Computed values

* tetragonal Ba2ScO3F (#107), (100)-oriented surface, Ba2ScO3F termination above Ba2ScO3F: r²SCAN outer atoms move out from slab middle (F) -0.31 Å, outer atoms move out from slab middle (Sc) -0.12 Å
* orthorhombic Y3Ga5 (#62), (110)-oriented surface, a half-occupied layer of Ga termination above Y, Y, YGa, Ga, Ga, 2 Ga, Ga, Ga, YGa, Y, Y, 2 Ga and Y: r²SCAN outer atoms move out from slab middle (Ga) -0.02 Å
* orthorhombic Al2Te2Se (#44), (010)-oriented surface, AlTe termination above Se: r2SCAN+rVV10 outer atoms move out from slab middle (Al) -0.35 Å, outer atoms move out from slab middle (Te) 0.64 Å
* monoclinic Sn2WO5 (#14), (010)-oriented surface, O termination above Sn: r2SCAN+rVV10 outer atoms move out from slab middle (O) 0.02 Å
* beta-Ni(OH)2, (10-10)-oriented surface, OH termination above Ni: r2SCAN+U+rVV10 outer atoms move out from slab middle (H) 0.68 Å, outer atoms move out from slab middle (O) -0.17 Å
* tistarite (Ti2O3), (10-11)-oriented surface, O termination above Ti, O and Ti: r²SCAN outer atoms move out from slab middle (O) -0.04 Å
* ScMgNi (Cmcm), (010) surface, ending in Mg over Sc: r²SCAN outer atoms move out from slab middle (Mg) -0.05 Å
* monoclinic Ni3ZnB2 (#12), (20-1)-oriented surface, B termination above Ni: r²SCAN outer atoms move out from slab middle (B) -0.17 Å